Simulation summary

freestanding (011)-oriented Hf₀.₅Zr₀.₅O₂ thin film 8 cation layers thick, cut from the ferroelectric orthorhombic Pca2_1 phase, polar axis c, Hf and Zr in alternate planes, with 1 HF taken up on each face per 37 Å² cell
functional: PBEsol on r²SCAN+rVV10 geometries
remark: not checked against measurements; includes the effect of the field from its faces' net charge; the bare film is only metastable; it may have no barrier to the lower form; only metastable
binding energy per adsorbed HF relative to the pristine film (negative for favorable binding): -2.371 eV